DFT results

Na$_2$Ni$_2$O$_3$F$_2$ (space group C2); PBE+U; maximum spin magnetic moment on a single atom 2.050 Bohr magnetons
HfZrSe$_4$, isolated sheet, uniaxially strained in-plane by +2.4%, normal to a shortest lattice vector, remaining dimensions unchanged; PBE (remark: doubtful); electron effective mass 0.32 m_0
TaZrN$_2$ (space group P$\bar{6}$m2), constrained to the HfZrN$_2$ lattice; PBEsol (remark: doubtful); average Fermi velocity 4.477 10⁵ m/s
γ-GaSe (space group R3m), +3% biaxial strain in the (0001) plane, other dimensions held; PET-MAD-S 1.6+D3(BJ) (machine-learned potential); wavenumber of the lowest-lying optical phonon at the Brillouin zone centre (negative if imaginary) 56.09 cm^-1
Cd2WGeO6 (space group R3); PBE; E$_f$ -1.47 eV atom⁻¹
Sr$_2$ZrPbO$_6$ (space group P4/mmm); PBEsol (remark: without LO-TO splitting); highest-frequency Γ mode without LO–TO splitting 749 cm^-1
InGaAsSb (space group R3m), +1% biaxial strain parallel to (10$\bar{1}$0); optB88-vdW; cell volume per atom 30.9 A^3/atom
GdNiGa$_2$ (space group Cmmm); PET-OMat-S (machine-learned potential); Voigt–Reuss–Hill shear modulus 45.71 GPa; aggregate Young's modulus Y (VRH) 116.9 GPa
CdMg$_3$O$_4$ (space group Cm); PBE; theoretical bandgap energy 1.98 eV
Sc$_3$AlN$_4$ (space group Imm2); PBEsol; theoretical bandgap energy 0.80 eV
Ti9Nb (space group P-6m2), +3% uniaxial strain along [0001], other dimensions held; GFN1-xTB (tight binding); energy difference ΔE with respect to the unstrained lattice 11.90 meV/atom; axial stress under uniaxial loading (tensile positive) 6.368 GPa
Hg$_3$AsSe$_4$I, isolated sheet; RPBE; theoretical E$_g$ (direct) 1.901 eV
AlPSe$_4$ (space group I222); LDA (remark: doubtful: it includes the strain energy of another functional's geometry); E$_f$ -0.32 eV atom⁻¹
Fe3RhN (space group Pm-3m); r²SCAN (remark: doubtful); E$_f$ -0.14 eV atom⁻¹
NiTi (space group P21/m), -4.5% biaxial strain in the (010) plane, other dimensions held; MEAM (force field) (remark: doubtful: it relaxed to a cell whose proportions differ from the given one's by over 8%; without LO-TO splitting); highest-frequency Γ mode without LO–TO splitting 336 cm^-1
Fe$_3$Pt$_2$Ni$_3$ (space group P4mm); MACE-MPA-0 (machine-learned potential); Voigt–Reuss–Hill shear modulus 83.85 GPa; aggregate Young's modulus Y (VRH) 220.3 GPa; elastic stiffness constant C$_{11}$ 255.0 GPa; elastic stiffness constant C$_{12}$ 167.7 GPa; elastic stiffness constant C$_{13}$ 159.5 GPa; elastic stiffness constant C$_{33}$ 292.2 GPa